Computed values

Ir₂MgSc₃ (space group P4/mmm, tetragonal) by DFT (r2SCAN) => magnetic moment 0.00 Bohr magnetons per atom
Sr5Ti2N6 (space group C2/c) by r2SCAN+rVV10 => magnetic moment 0.00 Bohr magnetons per atom
C₆O₃N₆ (space group P2₁, monoclinic) by r2SCAN+rVV10 => magnetic moment 0.00 Bohr magnetons per atom
CaGeSe2 (space group Pm) by r2SCAN+rVV10 => magnetic moment 0.00 Bohr magnetons per atom
Hf₂MgN₃ (space group Pnma, orthorhombic) by DFT (r2SCAN) => magnetic moment 0.00 Bohr magnetons per atom
TbTe (space group Fm-3m) by DFT (PBEsol) (remark: 4f moments left out) => magnetic moment 0.00 Bohr magnetons per atom
Cu₂SiS₃ (space group Cmc2₁, orthorhombic) by hybrid DFT (HSE06) => magnetic moment 0.00 Bohr magnetons per atom
Au₄Pd₁₅Mn (space group P4/mmm, tetragonal) by DFT (r2SCAN) => magnetic moment 0.38 Bohr magnetons per atom